First-principles data

When Cu2SiSe3 (Cc) (+0.75% biaxial strain in the (010) plane) is calculated with r²SCAN, the theoretical smallest direct gap is 0.650 eV. We ran PBEsol on the barium yttrium sodium telluride BaYNaTe3 (Cmcm) and found that its formation energy is -1.36 eV per atom. We ran PBEsol on MnPt7 (I4/mmm) (+2.25% uniaxial strain along [001]) and found that its density is 19.79 g/cm³ and its mean transverse strain is -0.815 %. When the Ti-Mn-Fe compound TiMnFe4 (F-43m) (+3.38% shear strain between [001] and [110]) is calculated with PBEsol+DMFT, the largest lasting moment of a d shell in the paramagnet is 3.296 μB and the largest instantaneous moment of a d shell is 3.520 μB.